DFT results

- NiAs-type BiNi (10-10), 3.6 Å slab: PBEsol E_surf 0.8 J/m²